Fe3Pt [No. 123] by MEAM (force field) -> total energy with respect to the P2/m structure 79.73 meV atom⁻¹
SSnTe [No. 156] by LAK (remark: doubtful: it includes the strain energy of another functional's geometry) -> total energy with respect to the P2/m structure 59.54 meV atom⁻¹
Fe3Mn [No. 123] by WC (remark: doubtful: it includes the strain energy of another functional's geometry) -> total energy with respect to the P2/m structure -6.58 meV atom⁻¹
SbTa5 [No. 189] by HISS+SOC (remark: doubtful: it includes the strain energy of another functional's geometry) -> total energy with respect to the P2/m structure 274.0 meV atom⁻¹